- Ta4Pt4SiGe3 (Pm): HISS+SOC (remark: doubtful: it includes the strain energy of another functional's geometry) E<sub>mix</sub> (ref. TaPtSi and TaPtGe, both Pnma) -6.606 meV/atom
- CaSb7Te6 (Cm), middle pair: DFT-HSE06 (remark: doubtful: it includes the strain energy of another functional's geometry) binding energy E<sub>b</sub> of the defect pair (negative for attraction) 2.124 eV
- Cd<sub>3</sub>Al<sub>2</sub>GaAs<sub>3</sub>Se<sub>3</sub> (Cm): OFR2 electron effective mass m* 0.09 m_0
- CrWCN (P3m1): DFT-r2SCAN (remark: doubtful: it includes the strain energy of another functional's geometry) formation energy -0.24 eV per atom
- Rb<sub>2</sub>Sb<sub>2</sub>Al<sub>2</sub>O<sub>7</sub> (P-3m1), F<sub>O</sub> (5-fold site), 1 in every 14 substituted: r2SCAN+D4 calculated maximum gap around the Fermi energy 1.778 eV, calculated gap between the highest occupied and lowest unoccupied levels 1.018 eV
- CeTeCl, (001)-oriented film, t ≈ 8 Å, outermost Te atoms replaced with Se: DFT-HSE06 largest local magnetic moment (spin contribution) 0.993 Bohr magnetons
- Pt<sub>3</sub>Pd<sub>2</sub>Cu (P-3m1): DFT-r2SCAN formation energy -0.09 eV per atom
- Mg<sub>6</sub>AgGa (Fmmm): DFT-PBEsol (remark: doubtful: the k-mesh, or the interpolation on it, may be too coarse) a 6.474 Å, b lattice parameter 6.434 Å, c-axis lattice parameter 15.64 Å
- HfSe3 (P21/m), Ge substituting for Se (site 1 of 3), 1 in 24: DFT (LDA) (remark: doubtful: it includes the strain energy of another functional's geometry) substitution energy 0.87 eV
- Sc2Ni (Fd-3m), Fe substituting for Ni, 1 in 8: TM (remark: doubtful: it includes the strain energy of another functional's geometry) substitution energy 0.96 eV
- TaRh<sub>2</sub> (Cmmm), (0 1 0)-oriented surface, 17.9 Å thick: r2SCAN+rVV10 (remark: doubtful: it includes the strain energy of another functional's geometry) γ<sub>surf</sub> 3.16 J m⁻²
- SrPdCuAsSb (Cmme), P<sub>As</sub>, 1 in every 6 substituted: DFT-r2SCAN (remark: doubtful: it includes the strain energy of another functional's geometry) substitution energy 0.10 eV
- FeCo<sub>5</sub>Ga<sub>4</sub> (P4/mmm), (1 1 0)-oriented surface, 8.0 Å thick: DFT-PBEsol mean NN distance 2.403 Å, film thickness measured between the outermost atomic centers 6.443 Å, shortest interatomic distance 2.336 Å
- ZrGeO4 (I41/a), Rh substituting for Zr, 1 in 8: DFT (LDA) (remark: doubtful: it includes the strain energy of another functional's geometry) substitution energy 11.31 eV
- La<sub>3</sub>Fe<sub>5</sub>O<sub>12</sub> (Ia-3d), Ba<sub>La</sub>, 1 in every 12 substituted: r2SCAN+rVV10 net spin magnetic moment per cell 99 Bohr magnetons, largest local magnetic moment (spin contribution) 4.114 Bohr magnetons
- B11 TiAu (P4/nmm), W substituting for Au, 1 in 16: DFT-PBEsol DOS within ~0.4 eV of E<sub>F</sub> 0.718 states/eV per atom